crystal	method	remark	activation energy relative to the separately adsorbed reactants [eV]
the reaction CH2CH* + O* → C2H2* + OH* on Ir(100)	r2SCAN+rVV10//rev-vdW-DF2	the same calculation in rev-vdW-DF2 missed its lab check	1.06